- Sn2InI5 (space group I4/mcm, #140): r²SCAN+rVV10 ratio of bulk to shear moduli (K/G) 1.70, longitudinal wave velocity 2.28 km/s, transverse sound velocity 1.31 km/s, average sound velocity 1.46 km/s, θD 131 K, minimum lattice thermal conductivity 0.25 W/mK
- Zr2TiTe4 (space group C2/m): r²SCAN+rVV10 (remark: metallic, and in good metals electrons carry most of the heat) ratio of bulk to shear moduli (K/G) 1.65, longitudinal wave velocity 4.01 km/s, transverse sound velocity 2.32 km/s, average sound velocity 2.58 km/s, θD 258 K, minimum lattice thermal conductivity 0.54 W/mK